First-principles data

Task: estimate the PET-OMAD-S (machine-learned potential) result for a (010)-oriented surface of Au4Pd3Y [Immm] (10.3 Å slab).
Answer: γ_surf 1.41 J/m2

Task: estimate the PET-OMat-S+D3(BJ) (machine-learned potential) result for Sr substituting for La in LaCu4In [F-43m] (1 in 4).
Answer: substitution energy E_sub 0.59 eV

Q: What does PBEsol give for a (11-20)-oriented surface of PtMg2Sr [R3m] (11.5 Å slab)?
A: The γ_surf is 0.76 J/m2.

Task: estimate the TM result for a (010)-oriented surface of CuScBaSe3 [P2_1/m] (8.0 Å slab).
Answer: EA 3.03 eV

Task: estimate the r2SCAN+D3(BJ)-ATM result for a (10-10)-oriented surface of RhHfAs [P-62m] (11.4 Å slab).
Answer: mean density of states in a window of roughly ±0.2 eV centred on E_F 0.639 states/eV per atom

Task: estimate the PBEsol result for a germanium-on-antimony substitution in RaSb2O6 [P-31m] (on 1 of 12 sublattice sites) (remark: doubtful: the cell isn't fully relaxed).
Answer: net magnetic moment of the simulation cell (spin only) 1 Bohr magnetons and largest atomic spin magnetic moment 0.115 Bohr magnetons

Q: What does r2SCAN give for a neutral C vacancy (next to 3 Hf and 3 Nb) in Hf2TaNb3C6 [P-3m1] (48-atom cell)?
A: The mean outward displacement of first-shell atoms from the defect site is 0.065 Å and the maximum change in position of a host atom is 0.085 Å.

Task: estimate the r2SCAN+rVV10 result for a cadmium-on-copper substitution (site 1 of 2) in copper selenophosphate [Pmn2_1] (on 1 of 12 sublattice sites).
Answer: calculated HOMO-LUMO gap 0.000 eV

Q: What does rVV10 give for Nb substituting for Ta in HfZrTaSe6 [P3m1] (1 in 4)?
A: The substitution energy E_sub is -0.20 eV.

Task: estimate the LDA result for an atomically thin sheet of ordered MoS0.5Te1.5 (remark: doubtful).
Answer: EA 4.46 eV

Q: What does PBEsol give for Cs3H2F [Immm] (remark: without LO-TO splitting)?
A: The highest optical phonon frequency at Γ is 614 cm^-1.

Task: estimate the r2SCAN-L result for a neutral niobium monovacancy in NbCs2Cl4I2 [I4/mmm] (36-atom supercell, elemental reference states) (remark: doubtful: it includes the strain energy of another functional's geometry).
Answer: E_f 5.14 eV

Task: estimate the vdW-DF-C09 result for the (100) surface of LaCoPO [P4/nmm] (7.8 Å film).
Answer: workfunction 3.48 eV

Q: What does PBEsol give for a (100)-oriented surface of Ag2Pd6Pt [C2/m] (16.6 Å slab)?
A: The mean density of states in a window of roughly ±0.2 eV centred on E_F is 1.453 states/eV per atom.

Q: What does PBEsol give for a (100)-oriented surface of ordered Cd0.5Zn0.5Se [Pmn2_1] (8.2 Å slab)?
A: The IP is 5.83 eV.

Q: What does AM05 give for Ni3W [Pm-3n]?
A: The mean density of states in a window of roughly ±0.4 eV centred on E_F is 0.435 states/eV per atom.

Q: What does HSE06 give for Rh2DySi2 [I4/mmm]?
A: The magnetic moment is 1.03 Bohr magnetons per atom.

Task: estimate the r2SCAN result for Ba2SrGaO [P4/mmm].
Answer: cell parameter a 5.497 Å, c 5.022 Å, density 4.901 g/cm3, average nearest-neighbor distance ⟨d_NN⟩ 2.849 Å and mean separation ⟨d⟩ between gallium and its 12 closest neighbors 3.778 Å

Q: What does PBEsol+DMFT give for NiMgSi [P4/nmm]?
A: The maximum PM-phase persistent d-shell moment is 0.049 Bohr magnetons, the largest instantaneous d-shell magnetic moment is 0.940 Bohr magnetons and the quasiparticle mass renormalization is 1.121.

Q: What does MACE-MPA-0 (machine-learned potential) give for Pb2SnTeO4Br2 [Amm2]?
A: The polycrystalline shear modulus in the Voigt-Reuss-Hill approximation is 19.62 GPa, the Young's modulus E in the Hill approximation is 51.57 GPa, the maximum zone-centre phonon frequency ω_max of the modelled cell is 528.7 cm^-1, the VRH Poisson's ratio is 0.314, the isotropic aggregate V_P is 3.219 km s⁻¹ and the polycrystalline shear wave velocity is 1.677 km s⁻¹.

Task: estimate the PBEsol+DMFT result for a (101)-oriented surface of AlCoFe4 [P4/mmm] (10.7 Å slab).
Answer: maximum PM-phase persistent d-shell moment 2.743 Bohr magnetons and largest instantaneous d-shell magnetic moment 2.895 Bohr magnetons

Q: What does HSE06 give for rubidium hydrosulfide [P2_1/m]?
A: The cell parameter a is 4.639 Å, the length of lattice vector b is 5.157 Å, the c is 6.959 Å, the density is 2.409 g/cm3, the average nearest-neighbor distance ⟨d_NN⟩ is 1.927 Å and the angle between the a and c axes of the conventional cell is 101.0 degrees.

Task: estimate the PBEsol result for the (110) surface of LiTaCoAl [F-43m] (4.2 Å film).
Answer: workfunction 3.39 eV

Task: estimate the r2SCAN result for the (110) surface of CaScZnGa [F-43m] (9.7 Å film).
Answer: workfunction 3.20 eV